decomposition step of surface-bound cyclic C(CH$_2$CH$_2$)CH(O)CHCHCHCH to cyclic C(CH$_2$CH)CH(O)CHCHCHCH plus adsorbed H on Ru(10$\bar{1}$1); RPBE//rev-vdW-DF2 (remark: not checked against measurements); Δ$_r$E for separately adsorbed species: -0.28 eV
Mo(110) (clean surface), reaction C4H10N* → C4H9* + HN* at a full inhibitor layer of butylamine (bound by BuNH2 → C4H10N* + ½ H2; 5.9 per nm²), 1.54 nm² supercell; RPBE//r2SCAN+rVV10 (remark: r2SCAN+rVV10 missed its lab check on layers' densities and losses; the products may lie far above their lowest places); reaction energy to the adsorbed products: 0.12 eV